compound; symmetry; system; theory; remark; result
Sn2PbBaO6; #38; fixed SrPbSn2O6 cell; PBE0; -; calculated VBM–CBM gap 3.31 eV
EuMg2Sb2; P-3m1; at 6 GPa; DFT (PBE); -; largest on-site spin moment 6.794 μ_B
GeSi2N4; #11; under 10 GPa pressure; DFT (PBEsol); doubtful; electron effective mass m* 0.49 mₑ
PbSi5C6; #156; -; PET-MAD-S 1.6 (machine-learned potential); -; elastic tensor component C44 110.7 GPa
MoTiS2Se2; #156; -; GFN1-xTB (tight binding); doubtful: it relaxed to a cell whose proportions differ from the given one's by over 8%; cell volume per atom 18.6 A^3/atom
Sc2Bi2SeTe5; -; nanosheet; hybrid DFT (HSE06); doubtful; CBM depth below vacuum 4.04 eV
ordered InP0.5As0.5; #115; uniaxial [001] strain of +4.5%, laterally clamped; DFT (PBEsol); -; lowest zone-center optical phonon frequency (negative if imaginary) 61.74 cm⁻¹
W4Ti; #12; -; EAM (force field); -; cell volume per atom 16.2 A^3/atom
In3As2Sb; #6; -; DFT (PBE); doubtful; "Voigt–Reuss–Hill shear modulus 22.13 GPa; polycrystalline Young's modulus (Hill) 56.80 GPa; ν_VRH 0.283; empirically estimated Vickers hardness 3.342 GPa; polycrystalline longitudinal sound velocity 3.696 km s⁻¹; polycrystalline shear wave velocity 2.032 km s⁻¹"
Hf3TiNb2N6; P-3m1; +1.5% biaxial strain in the (0001) plane; PET-OMat-S (machine-learned potential); -; "strain energy Es 6.027 meV atom⁻¹; direction-averaged in-plane stress σip (positive for tension) 5.874 GPa"
HgMg2S2Se; #156; fixed Cd2HgS2Se cell; DFT (PBEsol); -; lowest zone-center optical phonon frequency (negative if imaginary) 37.80 cm⁻¹
ZrHf2O6; #164; fixed Hf2TiO6 cell; DFT (PBEsol); -; calculated direct band gap 3.800 eV
Pt2Si; P63/mmc; at 6 GPa; DFT (r2SCAN); -; DOS near EF (about ±0.2 eV) 0.373 states/eV per atom
NiLaBN; #129; biaxially strained by +2.4% in the (110) plane; DFT (PBE); -; DOS near EF (about ±0.2 eV) 0.452 states/eV per atom
ordered ZrS0.25Se1.75; -; nanosheet, biaxially strained in plane by -1.5%; HSE06@PBE; -; calculated VBM–CBM gap 1.19 eV
khatyrkite (CuAl2); -; under 9 GPa pressure; DFT (PBEsol); -; "DOS near EF (about ±0.2 eV) 0.319 states/eV per atom; direction-averaged Drude plasma frequency 8.720 eV; Drude plasma frequency for light polarized in the basal plane 8.512 eV; c-axis Drude plasma frequency 9.120 eV; direction-averaged ρλ 7.603 10⁻¹⁶ Ω m²; (ρλ)_ab 8.191 10⁻¹⁶ Ω m²"
PtW3S2Se6; #156; applied [1-100]–[0001] shear of +6.75%; PBE+D3(BJ); -; calculated VBM–CBM gap 0.00 eV
SnCaO2S; #123; -; DFT (PBEsol); -; cell volume per atom 16.5 A^3/atom
LuYN2; #123; -; PET-MAD-S 1.6 (machine-learned potential); -; cell volume per atom 14.0 A^3/atom
GaAlAs2; P3m1; +1.5% biaxial strain in the (0001) plane; DFT (PBE); -; calculated direct band gap 0.671 eV
germanium disulfide; #72; biaxially strained by +1.2% in the (001) plane; SCAN; -; directionally averaged hole effective mass (harmonic mean) 1.975 mₑ
Be2SeSO2; #160; -; AM05; -; formation energy from the elements -0.60 eV atom⁻¹
CsCl-type PdMn; -; -; WC; -; total magnetic moment per atom 0.00 μB per atom
ZIS; #82; -; r2SCAN+rVV10; doubtful: it includes the strain energy of another functional's geometry; formation energy from the elements -0.86 eV atom⁻¹
Ru3OsAs8; #12; -; PET-OMat-S (machine-learned potential); -; cell volume per atom 17.2 A^3/atom
vanadium(V) oxide; #139; fixed Ta2O5 cell; DFT (PBE); -; DOS near EF (about ±0.2 eV) 0.387 states/eV per atom
Mn2TiCa3O9; #164; -; PBE+U; -; largest on-site spin moment 2.940 μ_B
hcp Fe; P63/mmc; +2.25% shear strain between [1-100] and [11-20]; DFT (LDA); -; "DOS near EF (about ±0.2 eV) 1.134 states/eV per atom; mean Fermi speed 3.955 10⁵ m/s; strain energy Es 3.271 meV atom⁻¹; shear stress τ 4.867 GPa"
W3Ti2Al4; C222; -; DFT (PBEsol); -; "mass per unit volume 8.990 g/cc; mean NN distance 2.659 Å; lattice parameter a 4.880 Å; length of lattice vector b 8.350 Å; unit-cell parameter c 6.846 Å; Ti-site bond length averaged over the 10 nearest neighbours 2.756 Å"
Nb2TaZrN4; #25; -; DFT (r2SCAN); -; longest Ta bond length in the first coordination shell 2.228 Å
tetragonal SrTiO3; I4/mcm; -1.5% biaxial strain in the (001) plane; PET-OMat-S (machine-learned potential); -; "strain energy Es 5.302 meV atom⁻¹; direction-averaged in-plane stress σip (positive for tension) -4.696 GPa"
ordered Mg0.5Cd0.5Te; #160; biaxially strained by +1.5% in the (0001) plane; GLLB-SC; -; directionally averaged hole effective mass (harmonic mean) 0.398 mₑ